5-atom Mn cluster on TiN(111) capped by 1 ML F occupying the N sites of the following layer, best structure from the search, no reaction with the substrate
functional: RPBE
remark: the same calculation in r2SCAN+rVV10 missed its lab check; a larger cell may hold a lower, longer shape; rests on an intact structure that is metastable against reacting with the surface; a cluster changed between flat and heaped in this method; an idealized termination
per-atom atomization energy of the supported cluster, to free atoms and the bare surface: 1.25 eV
reaction energy for dissociation into adsorbed fragments of 3 and 2 atoms: 2.89 eV